DFT results

DD-PBE0 on HSE06 geometries run on baddeleyite (ZrO2), substitutional Te impurity at the O site (TeO), charge -1, spin 1/2, on the O site with 3 Zr at a mean 2.09 Å, about C1 symmetry, nucleus: Zr with 7 O at 2.04 to 2.39 Å and 1 Te at 3.41 Å, 4.12 Å from the atom with the most spin (remark: not checked against measurements) finished: quadrupole interaction constant eQV_zz/h for zirconium-91 = 31.8 MHz
DD-PBE0 on HSE06 geometries run on HfZrO4 (Pc), Ti–Y defect pair (TiHf–YHf), polar orthorhombic phase, Hf and Zr in alternate (001) planes, charge 0, spin 1/2, about C1 symmetry, nucleus: Zr with 7 O at 2.03 to 2.25 Å, 3.18 Å from the atom with the most spin (remark: not checked against measurements; a lower, rearranged state exists) finished: quadrupole interaction constant eQV_zz/h for zirconium-91 = -31.8 MHz